Calculated properties

* orthorhombic Si₂ON₂ (disilicon dinitride oxide) (Aea2), (100) facet: r²SCAN VBM depth below vacuum 7.1 eV
* Ti3N (P6322): r²SCAN net magnetic moment μ 0.0 μB/atom
* hexagonal Hf₂ZrO₃ (P-62m): HSE calculated minimum direct energy gap 0.41 eV
* tetragonal Hf₃C₂N (I4/mmm), (110) facet: r²SCAN surface energy γ 1.7 J m-2
* trigonal SbSiTe₃ (P-31m): HSE06+D3 net magnetic moment μ 0.0 μB/atom
* BAsO3 (Fdd2): r²SCAN mass per unit volume 3.36 g/cm3, E_coh per atom 5.40 eV atom⁻¹
* tetragonal GaO (gallium(II) oxide) (P4₂/m): HSE calculated band-gap energy 3.4 eV
* AgCuIn2S4 (Pc), bands: hse06, direction: fastest, kelvin: 300, field: 100, length: 50: ensemble Monte Carlo (on r2SCAN's valleys corrected by HSE06) maximum of the electron velocity–field curve 1.97 10⁷ cm/s, electric field to reach 90% of the maximum electron drift velocity 20 kV/cm, threshold field E_th for peak electron velocity 28 kV/cm, (v_peak − v_d(2E_peak))/v_peak for electrons 29 %, electron drift velocity under an applied field of 100 kV/cm 0.89 10⁷ cm/s, average carrier energy for electrons under a 100 kV/cm applied field 0.986 eV
* tetragonal ordered Ta₀.₅Nb₂.₅Sn (P4/mmm): r²SCAN formation energy -0.1 eV atom⁻¹
* monoclinic ZnGa₂GeN₄ (Pc): r²SCAN volume 11 Å3/atom
* Ba2Ge (Fm-3m), temperature: 300: r²SCAN r2SCAN-BTE phonon thermal conductivity at 300 K, maximised over all directions 2.23 W/m·K, average lattice thermal conductivity κ_L at 300 K without isotope scattering (Boltzmann transport equation, r2SCAN) 2.24 W/m·K, proportion of heat-carrying phonon scattering due to four-phonon interactions in an r2SCAN BTE calculation at 300 K 9.7 %, MFP below which phonons contribute 50% of κ_lat at 300 K (r²SCAN, BTE) 33.1 nm, lattice contribution to the thermal conductivity along a at 300 K (Boltzmann transport, r2SCAN functional) 2.23 W/m·K, b-axis lattice thermal conductivity at 300 K from the Boltzmann transport equation with r2SCAN 2.23 W/m·K
* orthorhombic Nd₂CuO₄ (neodymium copper oxide) (Cmce): r2SCAN+U modulus of elasticity in shear 65 GPa, tensile modulus 169 GPa
* LaYTe4S2 (Amm2): r2SCAN+rVV10 plasma frequency anisotropy (ω_p,max − ω_p,min) 7.97 eV
* AgHg2PO4 (Pbam), (110) surface: r²SCAN VBM depth below vacuum 6.4 eV
* Sr3PbMg2Mo2O12 (P42/n): GGA-PBEsol mass per unit volume 6.12 g/cm3, energy relative to the most stable decomposition products 22 meV/atom
* 2H-carborundum (P6₃mc): an optimally tuned hybrid (PBE-based) offset of the lowest direct gap above the band gap, calculated with the optimally tuned hybrid 1.89 eV, tuned SR EXX fraction 25.0 %, WF spread Ω for the orbital used to tune the hybrid 1.99 Å²